First-principles data

[r²SCAN on r²SCAN+rVV10 geometries] HfS2 (P-3m1) with 2.08% of the S sites occupied by Cl (6.2×10²⁰ cm⁻³), bulk layered compound, periodic impurities in the neutral charge state, lattice vectors from r2SCAN+rVV10 before doping, SOC off (remark: the same calculation in HSE06 missed its lab check): optical effective mass along c (undoped host with as many electrons in rigid bands) = 3.53 m_e, optical effective mass perpendicular to c (undoped host with as many electrons in rigid bands) = 0.498 m_e
[LAK on r²SCAN geometries] α-Ga2O3 (R-3c) with H on 2.08% of the O sites (1.3×10²¹ cm⁻³), periodic array of neutral dopants, at the undoped r2SCAN lattice, no spin-orbit coupling (remark: the same calculation in HSE06 missed its lab check): optical effective mass along c (undoped host with as many electrons in rigid bands) = 0.455 m_e, optical effective mass perpendicular to c (undoped host with as many electrons in rigid bands) = 0.430 m_e
[r²SCAN on r²SCAN+rVV10 geometries] 2H-WS2 (P63/mmc) substitutionally doped with vanadium to 5.7×10²⁰ cm⁻³ (3.12% of the tungsten sites), bulk layered compound, periodic impurities in the neutral charge state, lattice vectors from r2SCAN+rVV10 before doping, SOC off (remark: the same calculation in HSE06 missed its lab check): optical effective mass along c (undoped host with as many holes in rigid bands) = 0.928 m_e, optical effective mass perpendicular to c (undoped host with as many holes in rigid bands) = 0.704 m_e
[LAK on r²SCAN geometries] Si_Zn-doped Zn2SnO4 (P4122) at 3.12% Zn-site occupancy, 7.7×10²⁰ cm⁻³, periodic supercell, dopant charge state q = 0, site next to 4 O, undoped r2SCAN cell parameters, site point group 2, SOC not included (remark: the same calculation in HSE06 missed its lab check; another form is close in energy, and other methods may prefer it): optical effective mass along c (undoped host with as many electrons in rigid bands) = 0.460 m_e, optical effective mass perpendicular to c (undoped host with as many electrons in rigid bands) = 0.470 m_e
[TASK on r²SCAN geometries] I_S-doped wurtzite CdS (P63mc, 6.25% of S sites, 1.2×10²¹ cm⁻³), periodic dopant array, charge state q = 0, cell fixed to the undoped r2SCAN+rVV10 lattice, no SOC (remark: the same calculation in HSE06 missed its lab check): optical effective mass along c (undoped host with as many electrons in rigid bands) = 0.495 m_e, optical effective mass perpendicular to c (undoped host with as many electrons in rigid bands) = 0.549 m_e
[TASK on r²SCAN geometries] Ga:CdS in the wurtzite (P6₃mc) structure at [Ga] = 5.5×10²⁰ cm⁻³, i.e. 2.78% of the Cd sites, periodic dopant array, charge state q = 0, cell fixed to the undoped r2SCAN+rVV10 lattice, no SOC (remark: the same calculation in HSE06 missed its lab check): optical effective mass along c (undoped host with as many electrons in rigid bands) = 0.366 m_e, optical effective mass perpendicular to c (undoped host with as many electrons in rigid bands) = 0.413 m_e
[HSE06 on r²SCAN geometries] ZnO (hexagonal, P63mc) with 2.78% V occupancy on the Zn site (1.2×10²¹ cm⁻³), periodic charge-neutral doping, pristine r2SCAN lattice constants, SOC not included (remark: this method missed its lab check): optical effective mass along c (undoped host with as many electrons in rigid bands) = 0.435 m_e, optical effective mass perpendicular to c (undoped host with as many electrons in rigid bands) = 0.453 m_e